DFT results

crystal; space group; case; theory; remark; result
CsCl-type PdMn; -; Co dopant on a Mn site, 1 in 16; r²SCAN; -; "density of electronic states g(E) within roughly 0.4 eV on either side of the Fermi level 0.469 states/eV per atom; DOS spin polarization near EF 2.82 %; net spin magnetization integrated over the cell 2.728 μB; largest local magnetic moment (spin contribution) 4.178 μB"
ZrPt3Si4; Pm; Nb substituting for Zr, under -3% of biaxial strain in the (001) plane (on the ordered crystal's own axes), 1 in 4; GGA-PBEsol; -; density of electronic states g(E) within roughly 0.4 eV on either side of the Fermi level 0.443 states/eV per atom
ordered W0.5Mo0.5N; P3m1; -; rev-vdW-DF2; -; density of electronic states g(E) within roughly 0.4 eV on either side of the Fermi level 0.388 states/eV per atom
Cu2ZnPbS4; I-4; neutral Cu vacancy (site 1 of 2), 32-atom cell; PBE+D3; -; density of electronic states g(E) within roughly 0.4 eV on either side of the Fermi level 0.326 states/eV per atom
SnGeSi; P3m1; neutral Ge vacancy (next to 1 Ge and 3 Sn), 24-atom cell; PW91; -; density of electronic states g(E) within roughly 0.4 eV on either side of the Fermi level 0.212 states/eV per atom
Ba2LiOsO6; Fm-3m; -; GGA-PBEsol; doubtful; "density of electronic states g(E) within roughly 0.4 eV on either side of the Fermi level 0.396 states/eV per atom; DOS spin polarization near EF 10.71 %"
In2NAs; R3m; neutral In vacancy (3-fold site), 52-atom cell; GGA-PBEsol; -; density of electronic states g(E) within roughly 0.4 eV on either side of the Fermi level 0.192 states/eV per atom
pyrite-type silicon diphosphide; Pa-3; -; optB88-vdW; -; density of electronic states g(E) within roughly 0.4 eV on either side of the Fermi level 0.119 states/eV per atom